DFT results

crystal	space group	functional	result
ZrRu2O7	P21/c	r²SCAN+rVV10	largest local moment 1.08 Bohr magnetons; saturation magnetic polarisation Js 0.00 T
CuFeNbO6	P21	r²SCAN+U	largest local moment 3.97 Bohr magnetons; saturation magnetic polarisation Js 0.00 T; abs(P(EF)) 0.00 %; energy by which FM order is favored over the best competing order -52 meV per magnetic atom